First-principles data

* the reaction HCOOH* → HCOO* + H* on Mo(321) precovered with 2.7 CH2CHCH2 per nm², 1.11 nm² cell: harmonic transition-state theory on rev-vdW-DF2 (remark: this method missed its lab check on clean surfaces' barriers; any barrier to entering the layer is left out) log10 of the reactive sticking probability at 300 °C, assuming no blocking by the layer 0.0